Tl2Al2SeTe3 (space group P3m1) by rVV10 => heat of formation -0.22 eV atom⁻¹
RuCuSn (space group P4/nmm) by PET-MAD-S 1.6 (machine-learned potential) => G_VRH 53.15 GPa, Hill Young's modulus E_H 142.0 GPa, elastic tensor component C11 179.9 GPa, elastic tensor component C12 117.5 GPa, elastic tensor component C13 126.4 GPa, elastic tensor component C33 205.6 GPa